Computed values

1. In (I4/mmm), body-centred tetragonal structure, in tension along [001], other stresses relaxed: r2SCAN (remark: in r2SCAN the structure is unstable, or nearly so, even before it's strained) distance between the In-In neighbours that the load stretches most (at 0% tensile strain) 3.401 Å, distance between the In-In neighbours that the load stretches most (at 1% tensile strain) 3.413 Å, distance between the In-In neighbours that the load stretches most (at 2.5% tensile strain) 3.432 Å, distance between the In-In neighbours that the load stretches most (at 5% tensile strain) 3.467 Å, distance between the In-In neighbours that the load stretches most (at 7.5% tensile strain) 3.504 Å, distance between the In-In neighbours that the load stretches most (at 10% tensile strain) 3.543 Å